Task: estimate the r2SCAN on HSE06 geometries result for chromium incorporated on the boron sublattice in zinc blende BN (charge +1, spin 1, about Td symmetry, nucleus: B with 4 N at 1.56 to 1.57 Å, 3.62 Å from the atom with the most spin, mean of 6 alike).
Answer: CQ(¹¹B) -0.12 MHz and atomic spin population (Voronoi partitioning) 0.000 electrons